Calculated properties

r2SCAN on HSE06 geometries predicts that a pair made of Zr incorporated on the Al sublattice and B incorporated on the Al sublattice in wurtzite AlN (charge 0, spin 1/2, about C1 symmetry, nucleus: Al with 4 N at 1.85 to 1.90 Å, 3.25 Å from the atom with the most spin) has a quadrupole coupling eQVzz/h of ²⁷Al of 2.07 MHz and a net spin on the atom (in its Voronoi cell) of 0.010 electrons.